freestanding ZrO2 membrane with (-111) faces and 6 cation layers, derived from the monoclinic P21/c polymorph, with 2 H2O taken up on each face, doped with 2 N for O and 1 O vacancy per 44 Å² cell, dopants in the middle layers; r2SCAN+rVV10 (remark: not checked against measurements); mean N–cation coordination number: 4; ⟨d_bond⟩ of N: 2.140 Å; average net Bader charge per N atom: -1.69 e; shortest distance from O vacancy to N: 2.24 Å; distance between the two closest N atoms: 3.71 Å; average change in the vectors between bonded atoms far from any dopant: 0.03 Å